Computed values

Task: estimate the RPBE//r2SCAN+rVV10 result for the removal of one surface atom as WO2(g) on initially clean W(110) after adsorption of 3.5 O atoms per nm² (A = 0.85 nm² per surface cell) (remark: not checked against measurements; an upper bound).
Answer: removal energy of the most easily removed site found, with surface species providing any ligands 8.70 eV

Task: estimate the r2SCAN+rVV10 result for the ligand transfer F* + AlH(CH3)2 → H* + AlF(CH3)2, which hands H to a top Zn atom (originally bonded to 4 F and 1 O) on fluorinated ZnO(10-10) in the wurtzite structure, 11.9×10¹⁴ F/cm² (A = 1.34 nm² per surface cell) (remark: not checked against measurements; the surface is metastable, as it has a lower form).
Answer: E$_{ads}$ of the reactant prior to reaction (more negative = stronger binding) -2.11 eV, ΔE$_{rxn}$ (separated reactants → separated products) -0.71 eV, reaction energy before product desorption, relative to the separated reactants -2.73 eV, ΔE$_{des}$ of the gaseous product 2.02 eV and reaction energy from the separated reactants to the separated products, in the surface's lowest form found -0.85 eV

Q: What does DFT (r2SCAN) give for an O atom (bonded to 3 Ga; 2.75 Å from the defect) at an O vacancy (charge 0; the missing O was bonded to 3 Ga; nearest metals Ga at 1.5 Å, Ga at 1.7 Å, Ga at 2.2 Å, Ga at 3.3 Å and Ga at 3.5 Å) in amorphous Ga2O3 (remark: not checked against measurements; a learned potential made the glass; with the core hole its sign may differ)?
A: The initial-state O 1s core-level binding energy shift relative to the O average in the defect-free film is 0.25 eV and the defect-induced initial-state shift in the O 1s binding energy of the same atom is 0.23 eV.

Q: What does ωB97X-D3(BJ) give for gaseous RuF3Cl⁻ (quartet, anion of: chlorotrifluororuthenium)?
A: The largest F–Ru–F bond angle is 178 °.

Task: estimate the r2SCAN ΔSCF on r2SCAN+rVV10 geometries result for a surface Si atom (bonded to 3 O, and to 2 O of the adsorbate; 1.4 Å below the adsorbate-free surface's top heavy atom) beside reacted acetylacetone (enol) (split into C5H7O2 (on Si) and H (on O)) on dried amorphous SiO$_2$ surface with strained, exposed Si and a free OH density of 1.4 nm⁻² (adsorbed at an areal density of 0.69/nm²) (remark: its lab check passed, but had no case like this; one small patch, and a learned potential made the glass; the surface is metastable, as it has a lower form; other products may be lower).
Answer: Si 2p3/2 XPS peak position on a binding-energy scale zeroed at the adsorbate-free surface's vacuum level and calibrated with one measured line 109.35 eV, Si 2p3/2 binding energy shift relative to the substrate peak 0.54 eV, initial-state contribution to the substrate-referenced silicon 2p3/2 binding-energy shift 0.73 eV and screening component of the substrate-referenced silicon 2p3/2 binding-energy shift -0.19 eV

Q: What does r2SCAN+rVV10 give for P42/nmc tetragonal HfO$_2$, Al on 6.25% of cation sites, compensating O vacancies on 1.56% of O sites (in-plane cell vectors of the polar phase's (111) plane scaled by +2% biaxial strain, own orientation of lowest energy, one special quasi-random Hf$_{30}$Al$_2$O$_{63}$ cell) (remark: the tetragonal cell is distorted, and is tetragonal only on average)?
A: The Bader charge of Al (average) is 2.58 e, the Bader charge of Hf (average) is 2.73 e and the Bader charge of O (average) is -1.38 e.

Task: estimate the LAK on r2SCAN geometries result for an O atom (neighbours Ga at 1.80 Å (which has 4 O), In at 2.12 Å (6 O), In at 2.16 Å (5 O); 5.28 Å from the defect) at an O vacancy holding one H (charge 0; as H on metal; the missing O was bonded to 2 In and 2 Ga; nearest metals Ga at 2.0 Å, In at 2.3 Å, Ga at 2.4 Å, In at 2.4 Å and Ga at 3.4 Å) in a-InGaO (In:Ga = 3:1) (remark: a learned potential made the glass; it may ionize in a larger cell; this form is never the stable one in HSE06).
Answer: s-like net spin within the atom's PAW radius 0.006 electrons and p-electron spin moment of the atom within its PAW sphere 0.052 electrons

Q: What does B2GP-PLYP-D3(BJ)//ωB97X-D3(BJ) give for the gas-phase dissociative electron attachment e⁻ + ReO3Me → ReO2Me + O⁻ (remark: not checked against measurements)?
A: The thermodynamic threshold (T = 0 K) is 5.37 eV.

Task: estimate the ωB97X-D3(BJ) result for gaseous RuClBr⁺ (quartet, cation of: bromochlororuthenium).
Answer: r(Ru-Cl) 2.108 Å, r(Ru-Br) 2.241 Å and bond angle ∠(Br–Ru–Cl) 107 °

Task: estimate the r2SCAN ΔSCF result for an O atom (bonded to 2 Si at 1.63 to 1.65 Å with an angle of 125°; 3.9 Å into the amorphous SiO2 from the electrode's outer plane) in a stack of amorphous HfO$_2$/amorphous SiO$_2$ stack sandwiched between TiN(001) electrodes with 1.7 additional oxygen atoms/nm² (remark: atoms' shifts narrowly missed their lab check; one small model of the interface; the shift's zero is unsure by a few tenths of an eV; includes this model's interface dipole).
Answer: O 1s binding energy shift relative to the average in amorphous HfO$_2$ at 3 to 5.5 Å from the metal 0.84 eV

Q: What does r2SCAN+rVV10 give for wz-AlN:Mg,Ta with 16.7% Mg and 8.33% Ta as percentages of all cation sites ((0001) film, ε$_{xx}$ = ε$_{yy}$ = 0%, single SQS cell (Al$_{36}$Mg$_8$Ta$_4$N$_{48}$))?
A: The density is 4.029 g/cm3, the ω$_{eff}$,⊥ of the polar phonons (⊥ c) is 633 cm^-1 and the effective polar phonon frequency for E ∥ c is 569 cm^-1.

Task: estimate the DFT (r2SCAN) result for H interstitial in amorphous In-Ga-Zn-O (In:Ga:Zn = 3:1:2) (realization no. 4 of the 168-atom cell) (remark: a learned potential made the glass; the activation energy is too high, to judge by measurements).
Answer: activation energy for long-range migration out of the deepest trap site, charge +1 1.15 eV